DFT results

| Compound | System | Method | Remark | Result |
|---|---|---|---|---|
| amorphous In-Ga-Zn-O (In:Ga:Zn = 3:2:1) | In atom (bonded to 5 O; 3.89 Å from the defect) at an O vacancy holding one H (charge -1; as H on metal; the missing O was bonded to 2 In and 2 Ga; nearest metals Ga at 2.0 Å, In at 2.1 Å, In at 2.2 Å, Ga at 2.2 Å and In at 3.5 Å) | r2SCAN | such values missed their lab check, which had only other elements; a learned potential made the glass; metals trap two of the electrons, and in HSE06 such forms are almost never as stable as charge +1 | quadrupole coupling C_Q of ¹¹⁵In 292 MHz; field-gradient asymmetry η 0.13 |
| InGaZnO4 (amorphous) | In atom (bonded to 4 O and 1 H; to 5 O without the defect; 1.82 Å from the defect) at an O vacancy holding two H (charge 0; as two H on metals; the missing O was bonded to 2 In, 1 Ga and 1 Zn; nearest metals In at 2.1 Å, Zn at 2.2 Å, Ga at 2.3 Å, In at 2.6 Å and Zn at 3.0 Å) | LAK on r2SCAN geometries | such values missed their lab check, which had only other elements; a learned potential made the glass | quadrupole coupling C_Q of ¹¹⁵In -169 MHz |
| amorphous In-Ga-Zn-O (In:Ga:Zn = 10:1:1) | In atom (bonded to 4 O; to 5 O without the defect; 2.14 Å from the defect) at an O vacancy holding one H (charge -1; as H on metal; the missing O was bonded to 3 In; nearest metals Ga at 1.6 Å, In at 2.1 Å, In at 2.1 Å, In at 2.2 Å and In at 3.9 Å) | r2SCAN | such values missed their lab check, which had only other elements; a learned potential made the glass; it may ionize in a larger cell; metals trap two of the electrons, and in HSE06 such forms are almost never as stable as charge +1 | quadrupole coupling C_Q of ¹¹⁵In 206 MHz; field-gradient asymmetry η 0.83 |
| amorphous In-Ga-Zn oxide (In:Ga:Zn = 5:1:6) | In atom (bonded to 5 O; to 6 O without the defect; 3.32 Å from the defect) at interstitial H (charge -1; as H on metal; nearest metals In at 1.8 Å, Zn at 2.2 Å, Zn at 2.5 Å, Zn at 3.2 Å and In at 3.3 Å) | HSE06 on r2SCAN geometries | such values missed their lab check, which had only other elements; a learned potential made the glass; usually not the lowest form at this charge | quadrupole coupling C_Q of ¹¹⁵In 331 MHz |